Simulation summary

orthorhombic IrHf<sub>2</sub>LuGeAs (space group No. 59) / DFT (r2SCAN) / modulus of rigidity 66 GPa / modulus of elasticity in tension 169 GPa
hexagonal Zr<sub>5</sub>TlB<sub>8</sub>Bi (space group No. 187) / r²SCAN+rVV10 / calculated energy gap 0.0 eV